crystal, space group, case, method, remark, result
interstitial C close to the interfaces between SiO2 and both polar basal faces of 4H-SiC (model 3), -, "Δz = 1.5 Å into 4H-SiC from interface 1 (SiO2 on the (0001) Si face), bonded to 2 C + 1 Si when q = +2 and to 1 C + 3 Si when q = -2", HSE06, one site in one model; its depth differs with its charge; this method missed its lab check; includes rebonding, ε_vert(0 → -1) − E_VBM of 4H-SiC 3.13 eV; relaxation energy after the vertical transition from charge 0 to -1 0.69 eV; ε_vert(-1 → 0) − E_VBM of 4H-SiC 1.36 eV; relaxation energy after the vertical transition from charge -1 to 0 1.08 eV; mass-weighted displacement ΔQ between charge states 0 and -1 3.3 amu^½ Å
beta-gallium sesquioxide, C2/m, "S-S pair (S_O–S_O), charge +1, spin 1/2, on the O site with 3 Ga at a mean 1.91 Å and the O site with 3 Ga at a mean 1.91 Å, about Ci symmetry, nucleus: O with 3 Ga at 1.84 to 1.95 Å, 3.14 Å from the atom with the most spin, mean of 2 alike", HSE06, this charge is never the stable one, ¹⁷O isotropic hyperfine coupling constant -7.12 MHz; A_dip(¹⁷O) (A∥ = A_iso + 2A_dip) -2.36 MHz; ¹⁷O quadrupole coupling constant 5.36 MHz; asymmetry parameter η 0.58; Voronoi atomic spin population ρ 0.014 electrons; s-orbital spin population in the atom's PAW sphere 0.001 electrons
platinum dialuminide (PtAl2), Fm-3m, "B diffusing interstitially, B_Pt at rest (Pt ejected), p(B2H6) = p(H2) = 1 bar, infinite dilution, compound formation suppressed", r²SCAN + harmonic transition-state theory, "not checked against measurements; the lowest interstitial has a host atom off its site, which may take a high barrier to reach; in the undisturbed crystal it would dissolve less, bind to vacancies much more strongly and perhaps move faster; reaching this path from the most stable site may cost more", common logarithm of the permeability coefficient in atoms per metre per second at 100 °C -9.5; common logarithm of the permeability coefficient in atoms per metre per second at 400 °C 7.3
a-InGaO (In:Ga = 2:1), -, "O atom (bonded to 1 In and 2 Ga; 3.71 Å from the defect) at interstitial H (charge +1; as a hydroxyl; nearest metals Ga at 2.4 Å, In at 2.6 Å, Ga at 2.7 Å, In at 2.7 Å and Ga at 2.8 Å)", LAK on r²SCAN geometries, such values missed their lab check; a learned potential made the glass, electric quadrupole coupling constant C_Q of the O-17 nucleus 5.22 MHz
Si(100)-(2×1):F with F–Si–Si–F dimers, -, "C atom (bonded to 3 H and Al; C-Al 1.97 Å; one of 2 alike) of intact adsorbed AlMe3, coverage = 0.85/nm2", r²SCAN ΔSCF on r²SCAN+rVV10 geometries, "not checked against measurements; at best metastable, as a reacted form is lower", "C 1s core-electron binding energy shift (ΔCEBE) relative to C attached to 3 H and Al in an isolated Al(CH3)3 molecule -1.24 eV; ΔBE_initial(C 1s) vs. C bonded to 3 H and Al in AlMe3(g) 0.45 eV; ΔBE_final(C 1s) vs. gas-phase AlMe3, C with 3 H and Al neighbours -1.69 eV"
Ge(100)-(2×1):H with one H per dimer atom, -, "etch step (*Ge)GeF3 → *GeF + GeF2(g) (GeF2 leaving; once the site has reacted with 2 HF), 1.28 nm² slab model", RPBE//r²SCAN+rVV10, r2SCAN+rVV10 missed its lab check on barriers, "activation energy E_a 0.70 eV; overall activation energy (maximum energy rise from any state to any later state, desorption included) 0.70 eV"
α-aluminum(III) oxide, -, "N-Cu pair (N_O–Cu_i), charge -1, spin 1/2, about C1 symmetry, nucleus: Cu with 1 N at 1.93 Å, 3 O at 2.01 to 2.29 Å and 2 Al at 2.12 to 2.25 Å, part of the defect, 2.12 Å from the atom with the most spin", PBEsol on HSE06 geometries, not checked against measurements; this charge is never the stable one, ⁶³Cu quadrupole coupling constant C_Q 46.0 MHz
clean (110) facet of rutile-structured SnO2, -, "ligand transfer O* + NbCl5 → O-NbCl4* + Cl*, which hands Cl to a top Sn atom (originally bonded to 5 O), A = 1.29 nm² per surface cell", rev-vdW-DF2//r²SCAN+rVV10, not checked against measurements; sensitive to the slab's thickness, product energy with respect to the separated reactants -2.52 eV
CaF2 (111), -, "reaction CaI* + F* → Ca vacancy + CaFI(g) at a top Ca atom (originally bonded to 7 F), A = 1.52 nm² per surface cell", rev-vdW-DF2//r²SCAN+rVV10, not checked against measurements, desorption energy (E_des) of the etch product 5.75 eV
the transition state of the gas-phase reaction MoH2Cp2 + SiH(NH2)3 → MoH3Cp + Si(NH2)3(cyclo[CHCHCHCHCH]), -, singlet path; second reactant: a molecular model of a hydride on nitride; surface modeled: silicon nitride, ωB97X-D3(BJ), "another of the model's groups binds in the highest saddle, which may lie too low", forming Si–C bond length 2.41 Å; forming-bond Si-C Mayer BO 0.41
gallium monoarsenide (GaAs), F-43m, "As vacancy sitting at the As core of the perfect 60° dislocation, Burgers vector 1/2⟨110⟩, line along ⟨110⟩, glide plane (111), core structure: glide set, with a 5/7 ring and a single period, one defect per 16.0 Å of line", dielectric-dependent r²SCAN hybrid on r²SCAN geometries, "the same calculation in r2SCAN missed its lab check in Si; includes the potential of a charged line, which depends on the cell", "dislocation binding energy with the Fermi level at the middle of the band gap, positive if attractive, defect charge +1 in the bulk and -1 at the dislocation core 2.68 eV"
β-phase Si3N4(0001) at coverages of 6.0 NH2 nm⁻² and 6.0 NH nm⁻², -, "reaction N-SiH(NMe2)2* + NH2 → N-SiH(NMe2)(NMeCH2)* + NH3 (hydrogen abstraction by a radical; following N-H* + SiH(NMe2)3 → N-SiH(NMe2)2* + HNMe2; the grafted Si is bonded to one NH of the surface), lateral cell size 1.50 nm²", transition-state theory on HSE06-D3(BJ)//r²SCAN+rVV10, not checked against measurements; a lower path may exist, decadic logarithm of the rate of passage over the barrier (s⁻¹ per empty site) starting from gas at 1 Torr and 100 °C 3.7; decadic logarithm of the rate of passage over the barrier (s⁻¹ per empty site) starting from gas at 1 Torr and 200 °C 3.6; decadic logarithm of the rate of passage over the barrier (s⁻¹ per empty site) starting from gas at 1 Torr and 300 °C 3.6; decadic logarithm of the rate of passage over the barrier (s⁻¹ per empty site) starting from gas at 1 Torr and 400 °C 3.6
α-cristobalite SiO2(101) with 4.9 single silanols per nm², -, "O atom (in a molecule with no bond to the surface; bonded to H and C; accepting an H bond from O, donating an H bond to O; one of 2 alike) of intact adsorbed ethylene glycol, coverage 0.61 per nm²", r²SCAN ΔSCF on r²SCAN+rVV10 geometries, "its lab check passed, but had no case like this", "O 1s binding energy (referenced to the vacuum level of the adsorbate-free surface, calibrated to one measured line) 539.03 eV; O 1s relative binding energy (substrate line set to zero) 1.06 eV; O 1s initial-state shift vs. the substrate line 0.56 eV; screening component of the substrate-referenced oxygen 1s binding-energy shift 0.50 eV"
amorphous InGaZnO4 surface with OH at an areal density of 6.9 nm⁻², -, "O atom (in C5H8InO3; bonded to H and In, and to In of the surface; donating an H bond to O) of the adsorbed product of the step O-In(acac)2* + H2O → O-In(OH)(acac)* + Hacac (earlier: In(acac)3 binds at O-H and loses acac as Hacac), coverage = 0.86/nm2", r²SCAN+rVV10, "one small patch, and a learned potential made the glass; the surface is metastable, as it has a lower form; the product may have lower forms", O–H bond length 0.97 Å; O–In bond length 2.14 Å; r(O_ads–In_surf) 2.18 Å; d(H···O) of the donated H-bond 1.97 Å; vertical position with respect to the top non-H surface atom prior to adsorption 0.6 Å
the reaction Hf(CH3O)(MeCp)2(CH3)* → Hf(CH3O)(MeCp)2* + CH3* on Hf/N-terminated HfN(100), -, -, rev-vdW-DF2, this method puts whole depositions too far uphill, ΔE_r (each adsorbed species calculated separately) -0.16 eV
clean Ru(0001), -, "N atom (bonded to C and W, and to 2 Ru of the surface) of intact adsorbed W(NtBu)2(NMe2)2, coverage = 0.63/nm2", RPBE ΔSCF on r²SCAN+rVV10 geometries, "its lab check passed, but had no case like this; partly dissociated, with a bond stretched by over 18%; at best metastable, as a reacted form is lower", "N 1s binding energy (referenced to the Fermi level, calibrated to one measured line) 397.18 eV"
Ta2C, P-3m1, "B trapped at a vacancy of Ta, B next to 1 C and 4 Ta, including the vacancy's formation, B taken from B2H6 with release of H2, removed Ta referred to the pure element", r²SCAN, not checked against measurements, solution energy E_sol excluding zero-point energy 4.43 eV; heat of solution with zero-point correction 4.07 eV
wurtzite AlN, P63mc, "Hf on Al's site, net spin 1 μB at charge 0 and 2 μB at charge -1", r²SCAN, the spin is unsure; such values missed their lab check, "Franck–Condon energy E_FC in final charge state 0, from the ground-state geometry of initial charge state -1 0.96 eV; Huang–Rhys factor in charge state 0, starting from the geometry of charge state -1 24; effective harmonic phonon energy of the q = 0 potential energy curve in the 0/-1 configuration coordinate diagram 34 meV; Franck–Condon energy E_FC in final charge state -1, from the ground-state geometry of initial charge state 0 0.79 eV; Huang–Rhys factor in charge state -1, starting from the geometry of charge state 0 19; effective harmonic phonon energy of the q = -1 potential energy curve in the 0/-1 configuration coordinate diagram 34 meV"
a-InZnO (In:Zn = 1:2), -, "O atom (bonded to 3 In and 1 Zn at 2.05 to 2.18 Å), defect-free, melt-quenched sample 5", r²SCAN, such values missed their lab check; a learned potential made the glass, electric quadrupole coupling constant C_Q of the O-17 nucleus 2.70 MHz; electric field gradient asymmetry parameter 0.81
Ta4N5, I4/m, "Fe at the Ta position, chemical potentials bounded by the elemental phases or spontaneous vacancy formation, competing compounds not considered", PBEsol on r²SCAN geometries, not checked against measurements, "solution energy of Fe under Ta-rich conditions, relative to bulk Fe 3.11 eV; solution energy of Fe under N-rich conditions, relative to bulk Fe 0.28 eV"
bixbyite yttrium sesquioxide, -, "Ca-H pair (Ca_Y–H_i), charge -1, spin 1/2, on the Y site with 6 O at a mean 2.28 Å, about C1 symmetry, nucleus: O with 4 Y at 2.26 to 2.31 Å and 1 H at 2.51 Å, 2.51 Å from the atom with the most spin", r²SCAN on HSE06 geometries, this charge is never the stable one, ¹⁷O quadrupole coupling constant -0.92 MHz; Voronoi atomic spin population ρ 0.053 electrons
gallium mononitride (GaN), -, "Al-Mn pair (Al_Ga–Mn_Ga), charge +1, spin 3/2, about C1 symmetry, nucleus: Ga with 4 N at 1.93 to 2.00 Å, 3.21 Å from the atom with the most spin", HSE06, the isotropic part lacks core polarization, principal value of A(⁶⁹Ga) closest to zero 20.8 MHz; intermediate-magnitude principal value of the ⁶⁹Ga hyperfine tensor 21.0 MHz; largest-magnitude principal value of the ⁶⁹Ga hyperfine tensor 25.3 MHz
aqueous cleavage of the Si-O bond of Si(C(CH3)3)(CH3)2-OSiH3 (a cluster model of a silylated oxide or low-k film) by H3PO4, -, "reactants plus 3 explicit H2O, etchant conc. 1 M, direct non-adduct route", ωB97M-V/C-PCM//B3LYP-D4, this method missed its lab check, "overall free-energy barrier ΔG‡ (25 °C, largest climb from the reactants or any earlier minimum) 136.5 kJ mol⁻¹; log10 k (Eyring, per bond, k in s⁻¹, 25 °C, 1 M etchant) -11.1"
amorphous In-Ga-Zn oxide (In:Ga:Zn = 2:3:1), -, "O atom (bonded to 3 In at 2.05 to 2.10 Å), defect-free, quenched sample 3", r²SCAN, such values missed their lab check; a learned potential made the glass, electric quadrupole coupling constant C_Q of the O-17 nucleus 5.79 MHz; electric field gradient asymmetry parameter 0.33